bixbyite indium oxide, O_i–O_i center, charge -2, C1 symmetry, local vibrational mode: the 2nd highest of 5; r²SCAN (remark: its lab check passed, but had no case like this); harmonic frequency ω 687 cm^-1; harmonic vibrational frequency (80-site supercell, single k-point) 718 cm^-1; vibrational frequency in the harmonic approximation with both oxygen atoms of the defect as oxygen-18 rather than oxygen-16 682 cm^-1
Σ7 (21-30)[0001] symmetric tilt grain boundary in hcp Ru, uniaxial strain normal to the GB at 0 K (transverse lattice clamped), 54-site supercell, 4.3 Å minimum lateral extent, 12 Å between boundaries, 450 eV cutoff, strain measured from the clean bicrystal; r²SCAN (remark: not fully relaxed); largest void radius r_void to the nearest atomic center at ε = 15% 2.7 angstrom; maximum sideways shift between adjacent atoms at a strain of 15% 1.1 angstrom
dissociative ionization of PH2(hmds) in the gas phase forming the PH2⁺ fragment ion, neutral bis(trimethylsilyl)amido and 2 electrons, hmds: bis(trimethylsilyl)amido; ωB97M-V//ωB97X-D3(BJ) (remark: not checked against measurements); thermochemical threshold at 0 K 13.12 eV
non-crystalline In-Zn oxide of metal composition In:Zn = 2:1, O atom (bonded to 2 In and 2 Zn; 2.87 Å from the defect) at interstitial H (charge -1; as a hydroxyl; nearest metals Zn at 2.5 Å, Zn at 2.6 Å, In at 2.7 Å, In at 2.8 Å and In at 2.9 Å); r²SCAN (remark: such values missed their lab check; a learned potential made the glass; metals trap two of the electrons, and in HSE06 such forms are almost never as stable as charge +1; includes a lasting rearrangement of the glass); C_Q(¹⁷O) 2.10 MHz; quadrupolar asymmetry 0.89
Al vacancy near the interface of SiO2 on the polar faces of Al0.25Ga0.75N, 1.4 Å into the Al0.25Ga0.75N from interface 2, the N face, (000-1), of Al0.25Ga0.75N against SiO2, at a site bonded to 4 N, Fermi level at the VBM of Al0.25Ga0.75N, against fcc Al; HSE06 (remark: one site in one model; includes a wider rearrangement of the stack; not converged with the cell's size; a hybrid's energy for a metal is a doubtful reference; not checked against measurements); formation energy, charge state +2 5.78 eV
C on Si's site with added F near the interface of SiO2 on the polar faces of 4H-SiC, 5.8 Å into the 4H-SiC from interface 1, the Si face, (0001), of 4H-SiC against SiO2; HISS (remark: one site in one model; includes a wider rearrangement of the stack; not checked against measurements); BE vs. free F atom (EF at 4H-SiC VB edge, positive = bound) 3.79 eV
planar-constrained hexagonal h-AlN with 16.7% of the cations replaced by Zn and 16.7% by Si, epitaxially strained to the (0001) plane of the wurtzite phase at -2% biaxial strain, single Al32Zn8Si8N48 SQS; PBEsol (remark: not checked against measurements); a-axis length 3.043 angstrom; c-axis lattice parameter 4.883 angstrom
Si0.5Ge0.5(100)-2×1 with 1 ML of H (one on every dimer atom), Ta atom (bonded to H and 5 Cl) of intact adsorbed TaCl5, coverage 0.82 × 10¹⁴ cm⁻²; HSE06 ΔSCF on r2SCAN+rVV10 geometries (remark: its lab check passed, but had no case like this; one random arrangement of the alloy; its calibration, in a metal, may not carry over; less sure, as electrons probably drifted into a level that the hole pulls down; less sure for a transition metal in a compound); binding energy Eb of the tantalum 4f7/2 level with respect to the vacuum level of the surface without adsorbates (calibrated to one measured line) 31.50 eV
clean C54-TiSi2(001), N atom (bonded to C and Ta) of intact adsorbed Ta(NtBu)(NEt2)3, coverage 0.64 × 10¹⁴ cm⁻²; r2SCAN ΔSCF on r2SCAN+rVV10 geometries (remark: not checked against measurements; the thin slab distorts; the surface is metastable, as it has a lower form; partly dissociated, with a bond stretched by over 18%; at best metastable, as a reacted form is lower; a bond of the surface opens); core-level N 1s binding-energy shift (relative to N bonded to C and Ta in gaseous Ta(NtBu)(NEt2)3, after adding the adsorbate-free surface's work function) -0.94 eV; initial-state part of the N 1s shift (relative to N bonded to C and Ta in gaseous Ta(NtBu)(NEt2)3, after adding the adsorbate-free surface's work function) 1.04 eV; final-state (screening) part of the N 1s shift (relative to N bonded to C and Ta in gaseous Ta(NtBu)(NEt2)3, after adding the adsorbate-free surface's work function) -1.98 eV
gas-phase dissociative ionization e⁻ + AsH(NEt2)2 → As(NEt2)2 + H⁺ + 2 e⁻; B2GP-PLYP-D3(BJ)//ωB97X-D3(BJ) (remark: not checked against measurements); thermochemical threshold at 0 K 16.32 eV
β-gallium oxide, Be_Ga–Mg_Ga center, charge -1, spin 1/2, on the Ga site with 4 O at a mean 1.84 Å and the Ga site with 6 O at a mean 2.00 Å, about C1 symmetry, nucleus: Mg with 6 O at 2.00 to 2.17 Å, part of the defect, 2.17 Å from the atom with the most spin; PBEsol on HSE06 geometries (remark: the isotropic part lacks core polarization); ²⁵Mg isotropic hyperfine coupling constant 1.60 MHz; b(²⁵Mg) = (A∥ − a)/2 -0.16 MHz
non-crystalline In-Ga oxide of metal composition In:Ga = 1:5, Ga atom (bonded to 4 O; 3.33 Å from the defect) at interstitial H (charge -1; as a hydroxyl; nearest metals In at 2.5 Å, Ga at 2.6 Å, Ga at 2.6 Å, In at 3.0 Å and Ga at 3.2 Å); r²SCAN (remark: such values missed their lab check; a learned potential made the glass; metals trap two of the electrons, and in HSE06 such forms are almost never as stable as charge +1); ⁷¹Ga C_Q -20.4 MHz; quadrupolar asymmetry 0.61
one Sr adatom on free-standing monolayer 1H-MoS2 with three vacant S columns around one ring; r2SCAN+rVV10 (remark: this method missed its lab check; a lower state that displaces an atom of the sheet isn't counted); −ΔE_ads at the most stable site, relative to the free atom 5.00 eV; energy at the most stable site relative to bulk Sr -3.02 eV; energy at the most stable site relative to an adatom on the pristine sheet -3.24 eV
tetragonal barium titanate [P4mm], Br_O, Wyckoff position 1b, coordinated by 2 Ti at an average distance of 2.05 Å, chemical potentials referenced to the elemental phases (Δμi = 0); HSE06 (remark: the perfect host is probably unstable at 0 K; not checked against measurements); ΔHf (EF = E_VBM + Eg/2) 3.59 eV; stable charge state q at midgap EF 1 e; formation energy (charge +1, Fermi level at VBM) 1.92 eV; formation energy (charge 0, Fermi level at VBM) 5.12 eV
non-crystalline In-Ga oxide of metal composition In:Ga = 2:1, O atom (bonded to 2 In and 1 Ga; 2.82 Å from the defect) at an O vacancy (charge +2; the missing O was bonded to 4 In; nearest metals In at 2.1 Å, In at 2.2 Å, In at 2.4 Å, In at 2.7 Å and In at 3.2 Å); LAK on r2SCAN geometries (remark: such values missed their lab check; a learned potential made the glass; the sign means little, as η is near 1); C_Q(¹⁷O) -5.19 MHz
hydroxylated anatase TiO2(001) slab with 4.7 terminally bound OH per nm² of surface, Hf atom (bonded to 4 Cl, and to 2 O of the surface) of intact adsorbed HfCl4, coverage 0.78 × 10¹⁴ cm⁻²; r2SCAN ΔSCF on r2SCAN+rVV10 geometries (remark: not checked against measurements; the real surface's full reconstruction is left out; less sure for a transition metal in a compound); Hf 4f7/2 XPS peak shift in binding energy, referenced to Hf with 4 bonded Cl neighbours in HfCl4 vapour -1.35 eV; initial-state contribution to the hafnium 4f7/2 chemical shift from hafnium with 4 bonded chlorine neighbours in HfCl4 vapour -0.01 eV; Hf 4f7/2 BE shift due to final-state effects, referenced to Hf with 4 bonded Cl neighbors in HfCl4 vapor -1.34 eV
4H-silicon carbide [P63mc], B_Si–O_C center, 4H polytype, charge +1, Cs symmetry, atom: the defect's B, with 3 C as neighbours; r²SCAN; maximum eigenvalue of the atom's 3×3 on-site Hessian block (all other atoms frozen) 23.2 eV/Å²; middle eigenvalue of the on-site force-constant matrix with all other atoms held fixed 22.8 eV/Å²; minimum principal value of the onsite force-constant tensor Φii (all other atoms clamped) 15.7 eV/Å²
Si(111), with one OH on each top Si atom, ordered monolayer of the silanetriol C12H28O3Si (O-H* + R-Si(OH)3 → O-Si(OH)2R* + H2O, R = dodecyl); BEEF-vdW on rev-vdW-DF2 geometries (remark: this kind of calculation missed its lab check; the silanes aren't cross-linked); surface density that minimises the energy per molecule, of the two values 3.13 and 3.91 3.13 molecules/nm²
Mo(C6H6)2 adsorbed on Mo(321) precovered with 6.6 CO per nm², 1.67 nm² cell; r2SCAN+rVV10//rev-vdW-DF2 (remark: the same calculation in rev-vdW-DF2 missed its lab check on clean surfaces; a bond is so stretched that an adsorbate may be little more than its pieces; an adsorbate's ring lies on the surface, and has nearly left its metal); shift in adsorption energy vs. the clean surface (positive if weaker) 2.04 eV
nickel monoaluminide [Pm-3m], sulfur atoms randomly occupying aluminum lattice sites, concentration 12% on the aluminum sublattice, 6.1 per 100 sites overall; LDA on PBEsol geometries (remark: many defects may have changed form on relaxing; not fully relaxed); N(EF) 0.38 states/(eV atom)
InGaZnO4 (amorphous, surface OH: 6.9 nm⁻²), band of the antisymmetric C-H stretch of CH3 bonded to C (4 modes per cell) at the reacting site before the step O-AlMe(OiPr)* + H2O → O-Al(OH)(OiPr)* + CH4 (earlier: AlMe2(OiPr) monomer binds at O-H and loses Me as CH4), cell covering 1.2 square nanometres; rev-vdW-DF2 (remark: not checked against measurements; one small patch, and a learned potential made the glass); IR intensity per cell with the field normal to the surface 10 km/mol
amorphous phase of In-Ga-Zn-O with 5:1:6 cation stoichiometry, O atom (bonded to 4 Zn; 3.91 Å from the defect) at interstitial H (charge -1; as H on metal; nearest metals Zn at 1.7 Å, In at 1.9 Å, Zn at 2.2 Å, Zn at 3.3 Å and In at 3.5 Å); LAK on r2SCAN geometries (remark: such values missed their lab check; a learned potential made the glass; usually not the lowest form at this charge); C_Q(¹⁷O) 2.30 MHz
non-crystalline In-Zn oxide of metal composition In:Zn = 1:2, In atom (bonded to 5 O; 3.96 Å from the defect) at an O vacancy with one H 2.4 Å away (charge -1; as H on metal; the missing O was bonded to 2 In and 2 Zn; the metals nearest to the vacant site are In at 1.8 Å, Zn at 2.2 Å, In at 2.4 Å, Zn at 2.4 Å and Zn at 3.5 Å); LAK on r2SCAN geometries (remark: such values missed their lab check, which had only other elements; a learned potential made the glass; it may ionize in a larger cell; metals trap two of the electrons, and in HSE06 such forms are almost never as stable as charge +1); C_Q(¹¹⁵In) 282 MHz
interstitial O near the interface of Hf0.5Zr0.5O2/SiO2 on Si(001), 0.6 Å into the Si from interface 1, the upper (001) face of Si against SiO2, bonded to 2 Si at charge 0, Fermi level at the VBM of Si, against O2 molecules; HSE06 (remark: one site in one model; the defect moves or rebonds away from this site; not converged with the cell's size; not checked against measurements); formation energy, charge state 0 -4.43 eV
cleavage of SiH2I2* into SiH2I* + I* on a Mo3Si(110) slab terminated by Si and pre-covered by 3.0 CO per nm², 1.35 nm² of surface per periodic cell; rev-vdW-DF2 (remark: this method missed its lab check on clean surfaces' barriers; an adsorbed state may be short-lived); activation barrier for the back reaction starting from separately adsorbed products 0.62 eV
GaAlAs2 in the P-4m2 structure with 1.56% substitution of As by Se (3.4×10²⁰ cm⁻³), long-range-ordered alloy, regularly spaced neutral dopants, constrained to the pristine r2SCAN cell, no SO coupling; TASK on r2SCAN geometries (remark: not checked against measurements); scattering potential of the dopant for conduction electrons (product of cell volume and r.m.s. matrix element, wave vector change 1.11 Å⁻¹, 0.00 eV from the band edge) 88 eV Å³
cobalt aluminide [Pm-3m], under [100] uniaxial tensile stress; r²SCAN (remark: run without spin, though a magnetic state lies lower at the highest stress; past the first instability in r2SCAN); transverse strain ε⊥ orthogonal to [010] and the load under an applied tensile strain of 27.5% -7.6 %; transverse strain ε⊥ orthogonal to [010] and the load under an applied tensile strain of 30% -8.1 %; transverse strain ε⊥ orthogonal to [010] and the load under an applied tensile strain of 32.5% -8.6 %; transverse strain ε⊥ orthogonal to [010] and the load under an applied tensile strain of 35% -8.9 %; transverse strain ε⊥ orthogonal to [010] and the load under an applied tensile strain of 37.5% -9.3 %; transverse strain ε⊥ orthogonal to [010] and the load under an applied tensile strain of 40% -9.6 %
interstitial-type Cl defect near the boundary of non-crystalline HfO2 on non-crystalline InGaZn4O7, 3.2 Å into the amorphous InGaZn4O7 from interface 2, bonded to 3 Hf + 1 In + 1 Zn at charge +3, bonded to 2 Zn at charge -1; TASK (remark: one site in one model; one charge is only metastable; the glass itself may hold the carrier; includes a wider rearrangement of the stack; involves a charge at which the stack's own anions bond to each other; not converged with the cell's size; its depth differs with its charge; the same calculation in HSE06 missed its lab check); defect level (+3/+2) above EV of a-InGaZn4O7 -0.64 eV; defect level (+2/+1) above EV of a-InGaZn4O7 -0.33 eV
gas-phase dissociative ionization e⁻ + ScH(OiPr)2 → Sc(OiPr)2⁺ + H + 2 e⁻; ωB97M-V//ωB97X-D3(BJ) (remark: not checked against measurements); thermochemical threshold at 0 K 8.64 eV
W on the Ir site at the coincidence interface between IrAl(110) and O-terminated α-quartz SiO2(0001), optimal segregation site, A = 1.27 nm² per solute, coincidence lattice of 10:6 surface meshes, azimuthal rotation 0°, SiO2 strained by 1.4% and -0.6%; r²SCAN (remark: an idealized interface, with no sites tried inside the SiO2; the partner has distorted; the host has moments that may be an artifact); nearest Ir neighbor distance of the W solute 2.55 angstrom; nearest Al neighbor distance of the W solute 3.01 angstrom; nearest O neighbor distance of the W solute 3.13 angstrom; Bader charge on the W solute atom 1.21 e; V_Vor(W solute) 17.1 Å³
hexagonal boron nitride, N_B–Si_B center, at the measured lattice, charge +1, atom: B with 3 N at 1.42 to 1.54 Å, 2.7 Å from the defect; HSE06 ΔSCF on r2SCAN geometries (remark: such values missed their lab check, which had only other elements); ΔBE(B 1s) vs. defect-free bulk 1.57 eV
SiO2/GaN(1-100) stack, Si atom (bonded to 1 H at 1.44 Å and 3 O at 1.59 to 1.60 Å; bonded to the added H; 1.9 Å into the amorphous SiO2 from the interface) at an N vacancy with added 2 H (charge 0; spin moment 1 μB; 0.3 Å into the amorphous SiO2 from the interface) in a stack; PBEsol ΔSCF on HSE06 geometries (remark: atoms' shifts narrowly missed their lab check; one small model of the interface; the mean of any spin-split line; atoms move off their sites; a lower structure may be missing; the frozen core made Si's shifts 12% too large in test molecules); Si 2p chemical shift from the average binding energy in the bulk-like region of the amorphous SiO2 in the absence of the defect -0.89 eV